Simulation summary

[DFT (PBE)] YAlO3 (R-3c, no. 167), Zn incorporated on the Al sublattice (ZnAl), on 1 of 8 sublattice sites: ΔE_sub = 6.39 eV
[HSE06@PBE] chalcopyrite LiInSe2(110) slab, 4.2 Å slab: E_vac − E_CBM = 3.40 eV
[DFT (PBEsol)] ordered GaSb0.4P0.4As0.2 (Pm, no. 6): V/N = 23.8 Å³ per atom
[DFT (r2SCAN)] SiSe2(110) slab (I-42d, no. 122), 8.0 Å slab: theoretical smallest valence-to-conduction band gap at the same k-point = 2.171 eV
[DFT (PBEsol)] LiRuGa2(110) slab (Fm-3m, no. 225), 4.3 Å slab: work function Φ = 3.89 eV
[PET-OMat-S (machine-learned potential)] TaNbO5 (Pm), neutral H interstitial, 28-atom cell, from the pure elements: E_form = 2.40 eV
[DFT (LDA)] Re2AlB2(110) slab (Cmmm, no. 65), 8.8 Å slab: electronic DOS in a window of about ±0.2 eV centered on the Fermi energy = 0.559 states/eV per atom
[PET-OMat-S (machine-learned potential)] AlTaCSi(11-20) slab (R3m, no. 160), 6.1 Å slab: surface formation energy = 1.62 J m⁻²
[MACE-MPA-0 (machine-learned potential)] MgGa2O4 (R3m), neutral O vacancy (site 2 of 4), 28-atom cell, from the pure elements: E_form = 5.71 eV
[r2SCAN+rVV10] AgGaSSe(010) slab (Cc, no. 9), 4.1 Å slab (remark: doubtful: it includes the strain energy of another functional's geometry): surface formation energy = 0.44 J m⁻²
[DFT (r2SCAN)] CsAg3S2(100) slab (C2/m, no. 12), 7.3 Å slab: IP = 4.22 eV
[DFT (PBE)] Al3AsSb2 (P-4m2, no. 115), neutral vacancy on the Sb sublattice (VSb) (site 1 of 3), calculated in a cell of 24 atoms (remark: doubtful): cell spin magnetic moment = 0.333 μ_B, largest local spin magnetic moment μ_spin = 0.022 μ_B
[PBE+D3(BJ)] BiSbSeTe2 (R3m, no. 160), isolated sheet, 3-layer (remark: doubtful): E_vac − E_CBM = 4.65 eV
[DFT (PBE)] α-As2Te3 (C2/m), (100) surface, 7.0 Å film: theoretical VBM–CBM gap = 0.57 eV [expt.: bulk As2Te3 (C2/m): band gap 1.0 eV (298 K)]
[DFT (PBE)] Mo2CoS4 (C2/m), (100) surface, 5.5 Å film: electronic DOS in a window of about ±0.2 eV centered on the Fermi energy = 0.918 states/eV per atom
[RPBE] Al3PAs2(100) slab (I-4m2, no. 119), 4.0 Å slab (remark: doubtful: it includes the strain energy of another functional's geometry): surface formation energy = 0.56 J m⁻²
[DFT (PBEsol)] Y2CO(10-10) slab (R-3m, no. 166), 4.0 Å slab: average nearest-neighbor distance = 2.168 Å, film thickness (nucleus to nucleus) = 4.523 Å, minimum nearest-neighbour distance = 1.831 Å
[DFT (PBEsol)] V2MnFe (P4/mmm, no. 123), Cr incorporated on the Fe sublattice (Cr_{Fe}), 25% Cr substitution: electronic DOS in a window of about ±0.4 eV centered on the Fermi energy = 0.773 states/eV per atom, spin polarization ratio near the Fermi energy = 7.67 %, cell spin magnetic moment = 0.383 μ_B, largest local spin magnetic moment μ_spin = 0.281 μ_B
[DFT (PBEsol)] ThGe2(001) slab (Cmcm, no. 63), 4.0 Å slab: work function Φ = 3.77 eV
[DFT (LDA)] ordered Sn0.5Ge0.5Te0.5Se0.5 (Pm, no. 6) (remark: doubtful: it includes the strain energy of another functional's geometry): formation energy from the elements = -0.19 eV/atom
[DFT (PBE)] Y2ScIn3N6 (Pm): theoretical density = 5.777 g/cm3, average nearest-neighbor distance = 2.187 Å, lattice constant a = 6.667 Å, unit-cell edge length b = 4.849 Å, c lattice constant = 6.672 Å, angle β between the conventional lattice vectors a and c = 119.8 deg
[MACE-MPA-0 (machine-learned potential)] MgCdZnO3(010) slab (Cm, no. 8), 5.0 Å slab: surface formation energy = 0.97 J m⁻²
[DFT (PBEsol)] A15 Cr3Si: electronic DOS in a window of about ±0.4 eV centered on the Fermi energy = 0.679 states/eV per atom
[DFT (PBEsol)] ordered InAs0.5Sb0.5 (Pmn21, no. 31): V/N = 32.1 Å³ per atom